Task: estimate the r2SCAN+rVV10 with HSE06 band edges result for Ca(111) on SrF2(111) (fluorite structure).
Answer: electron barrier 1.15 eV

Task: estimate the r2SCAN+rVV10 with HSE06 band edges result for Fm-3m Ag(100) on R-3m NaTlO2(10-14) (remark: this method failed a lab check: a barrier's change between two metals on one substrate).
Answer: electron barrier -0.256 eV and hole barrier 2.08 eV

Task: estimate the r2SCAN+rVV10 with HSE06 band edges result for tetragonal BaTiO$_{3}$ (100) contacted by cubic TaN (100) (remark: this method failed a lab check: a barrier's change between two metals on one substrate).
Answer: electron barrier 0.00350 eV and hole barrier 3.28 eV

Q: What does r2SCAN with HSE06 band edges give for AlGaSb$_{2}$ (110) covered by Lu (remark: this method failed a lab check: a barrier's change between two contacts on one III–V crystal; this method failed a lab check: a barrier's change between two nitrides or other such compounds on Si or Ge)?
A: The electron barrier is 0.258 eV and the hole barrier is 0.590 eV.

Task: estimate the r2SCAN with HSE06 band edges result for Ga$_{2}$AsSb (001) covered by La (remark: this method failed a lab check: a barrier's change between two contacts on one III–V crystal; this method failed a lab check: a barrier's change between two nitrides or other such compounds on Si or Ge).
Answer: electron barrier -0.211 eV and hole barrier 0.623 eV

Q: What does r2SCAN+rVV10 with HSE06 band edges give for the Al (111)/single-layer MoSSe (Se side down) contact (remark: this method failed a lab check: a barrier's change between two contacts, against spectra)?
A: The electron barrier is 0.695 eV and the hole barrier is 1.25 eV.

Task: estimate the r2SCAN+rVV10 with HSE06 band edges result for SiO$_{2}$ (001) (I$\bar{4}$2d) contacted by B1 LaBi (100) (remark: this method failed a lab check: a barrier's change between two metals on one substrate).
Answer: electron barrier 2.86 eV and hole barrier 4.97 eV

Q: What does r2SCAN+rVV10 with HSE06 band edges give for B-type pentoxide-type Nb$_{2}$O$_{5}$ (111) covered by W (110)?
A: The electron barrier is 0.425 eV.